Calculated properties

Compound  Space group  Case  Theory  Remark  Result
Mg1 Pt2 Si2 Sr1  No. 164  -  PET-OMAD-S (machine-learned potential)  -  heat of formation -0.86 eV atom⁻¹
double perovskite Sr2AlNbO6  -  -  AM05  -  volume 11.8 Å3/atom
Ag2 Au2 Ba1 Ca1  No. 164  -  r2SCAN meta-GGA  -  lowest zone-center optical phonon frequency (negative if imaginary) 44.65 cm^-1
Co1 Ga1 Pt1 Ti1  No. 119  at 4 GPa  DFT (PBEsol)  without LO-TO splitting  maximum zone-center phonon frequency (no LO-TO splitting) 296 cm^-1
C4 Cr1 Nb3  No. 221  +2% biaxial strain in the (001) plane, other dimensions held  DFT (PBEsol)  -  net magnetization 0.26 Bohr magnetons per atom
Ag4 Cu4 Ge1  No. 139  -  DFT-LDA  doubtful  DOS within ~0.2 eV of EF 0.261 states/eV per atom
K2 Nb1 O6 Ta1  No. 44  -  DFT (PBEsol)  -  volume 12.7 Å3/atom
ordered Hg0.5Zn0.5Te  No. 156  -  HSE06 hybrid DFT  -  lowest zone-center optical phonon frequency (negative if imaginary) 20.63 cm^-1